LAK on r²SCAN geometries gives an O atom (bonded to 2 Ga and 1 Zn; 3.40 Å from the defect) at interstitial H (charge -1; as H on metal; nearest metals Ga at 1.6 Å, Zn at 2.5 Å, Zn at 2.8 Å, Ga at 3.1 Å and Ga at 3.2 Å) in InGaZnO4 (amorphous, quench rate = 270 K/ps) (remark: such values missed their lab check; a learned potential made the glass; usually not the lowest form at this charge) a ¹⁷O C_Q of 5.56 MHz.
HSE06 on r²SCAN geometries predicts that an O atom (bonded to 2 In and 1 Zn at 2.15 to 2.16 Å) in In-Ga-Zn oxide (amorphous, 2:1:2 metal atomic ratio) (no defects, quench #3) (remark: such values missed their lab check; a learned potential made the glass) has a ¹⁷O C_Q of 3.10 MHz.
LAK on r²SCAN geometries gives an O atom (bonded to 2 In and 1 Zn; 3.17 Å from the defect) at interstitial H (charge +1; as a hydroxyl; nearest metals Zn at 2.4 Å, In at 2.4 Å, In at 2.7 Å, In at 2.8 Å and In at 3.0 Å) in amorphous In-Ga-Zn oxide (In:Ga:Zn = 4:2:3) (remark: such values missed their lab check; a learned potential made the glass) a ¹⁷O C_Q of -5.05 MHz.
DFT-r2SCAN gives an O atom (bonded to 2 Ga and 2 Zn; 2.93 Å from the defect) at interstitial H (charge +1; as a hydroxyl; nearest metals Ga at 2.4 Å, Ga at 2.7 Å, In at 2.7 Å, Zn at 2.8 Å and Ga at 2.9 Å) in In-Ga-Zn oxide (amorphous, 2:3:1 metal atomic ratio) (remark: such values missed their lab check; a learned potential made the glass) a ¹⁷O C_Q of -1.89 MHz and an electric field gradient asymmetry parameter of 0.59.
HSE06 on r²SCAN geometries gives an O atom (bonded to 2 In and 2 Zn; 3.27 Å from the defect) at interstitial H (charge +1; as a hydroxyl; nearest metals Ga at 2.4 Å, Zn at 2.7 Å, Zn at 2.8 Å, Zn at 2.9 Å and Ga at 3.0 Å) in In-Ga-Zn oxide (amorphous, 3:1:1 metal atomic ratio) (remark: such values missed their lab check; a learned potential made the glass) a ¹⁷O C_Q of -2.26 MHz.
r²SCAN with semicore states gives an O atom (bonded to 1 Ga and 2 Zn at 1.86 to 1.99 Å) in amorphous In-Ga-Zn oxide (In:Ga:Zn = 1:3:6) (defect-free, quenched sample 2) (remark: such values missed their lab check; a learned potential made the glass) a ¹⁷O C_Q of 4.26 MHz.
HSE06 on r²SCAN geometries predicts that an O atom (bonded to 1 In and 2 Ga; 2.62 Å from the defect) at an O vacancy holding two H (charge 0; as two H on metals; the missing O was bonded to 1 Ga and 3 Zn; nearest metals Ga at 1.8 Å, Zn at 2.0 Å, Zn at 2.2 Å, Zn at 2.2 Å and Ga at 3.0 Å) in In-Ga-Zn oxide (amorphous, 1:3:2 metal atomic ratio) (remark: such values missed their lab check; a learned potential made the glass; the sign means little, as η is near 1) has a ¹⁷O C_Q of -4.92 MHz.
DFT-r2SCAN predicts that an O atom (bonded to 2 Ga and 1 Zn; 3.43 Å from the defect) at interstitial H (charge -1; as a hydroxyl; nearest metals Zn at 2.4 Å, Ga at 2.5 Å, Zn at 2.6 Å, Ga at 2.7 Å and Zn at 2.7 Å) in In-Ga-Zn oxide (amorphous, 1:2:1 metal atomic ratio) (remark: such values missed their lab check; a learned potential made the glass; it may ionize in a larger cell; metals trap two of the electrons, and in HSE06 such forms are almost never as stable as charge +1) has a ¹⁷O C_Q of 4.65 MHz and an electric field gradient asymmetry parameter of 0.78.
LAK on r²SCAN geometries gives an O atom (bonded to 2 In and 1 Ga at 1.93 to 2.17 Å) in In-Ga-Zn oxide (amorphous, 2:2:1 metal atomic ratio) (no defects, quench #6) (remark: such values missed their lab check; a learned potential made the glass) a ¹⁷O C_Q of 4.62 MHz.
LAK on r²SCAN geometries gives an O atom (bonded to 1 In and 2 Zn; to 3 In and 1 Zn without the defect; 1.49 Å from the defect) at interstitial H (charge -1; as a hydroxyl; nearest metals Zn at 2.5 Å, Zn at 2.6 Å, Zn at 2.7 Å, In at 2.8 Å and Zn at 3.0 Å) in amorphous In-Zn oxide (In:Zn = 1:1) (remark: such values missed their lab check; a learned potential made the glass; it may ionize in a larger cell; metals trap two of the electrons, and in HSE06 such forms are almost never as stable as charge +1; includes a lasting rearrangement of the glass) a ¹⁷O C_Q of -2.32 MHz.
DFT-r2SCAN gives an O atom (bonded to 3 In and 1 Zn at 1.94 to 2.27 Å) in In-Ga-Zn oxide (amorphous, 4:1:1 metal atomic ratio) (no defects, quench #4) (remark: such values missed their lab check; a learned potential made the glass) a ¹⁷O C_Q of 2.26 MHz and an electric field gradient asymmetry parameter of 0.84.
LAK on r²SCAN geometries gives an O atom (bonded to 2 In and 2 Zn at 1.95 to 2.27 Å) in In-Ga-Zn oxide (amorphous, 1:1:2 metal atomic ratio) (no defects, quench #4) (remark: such values missed their lab check; a learned potential made the glass) a ¹⁷O C_Q of 2.39 MHz.
r²SCAN with semicore states predicts that an O atom (bonded to 1 In, 1 Ga and 1 Zn at 1.80 to 2.07 Å) in In-Ga-Zn oxide (amorphous, 2:1:1 metal atomic ratio) (no defects, quench #1) (remark: such values missed their lab check; a learned potential made the glass; the sign means little, as η is near 1) has a ¹⁷O C_Q of 4.17 MHz.
LAK on r²SCAN geometries gives an O atom (bonded to 2 In and 1 Ga; 3.70 Å from the defect) at interstitial H (charge +1; as a hydroxyl; nearest metals Ga at 2.3 Å, In at 2.6 Å, In at 2.8 Å, In at 3.0 Å and In at 3.0 Å) in amorphous indium-gallium oxide (3:1 In:Ga) (remark: such values missed their lab check; a learned potential made the glass) a ¹⁷O C_Q of 4.13 MHz.
r²SCAN with semicore states gives an O atom (bonded to 3 In and 1 Zn at 1.92 to 2.27 Å) in amorphous In-Ga-Zn oxide (In:Ga:Zn = 5:1:3) (defect-free, quenched sample 1) (remark: such values missed their lab check; a learned potential made the glass; the sign means little, as η is near 1) a ¹⁷O C_Q of 1.47 MHz.
HSE06 on r²SCAN geometries predicts that an O atom (bonded to 2 In and 1 Ga at 1.84 to 2.26 Å) in In-Ga-Zn oxide (amorphous, 10:1:1 metal atomic ratio) (no defects, quench #4) (remark: such values missed their lab check; a learned potential made the glass) has a ¹⁷O C_Q of 5.66 MHz.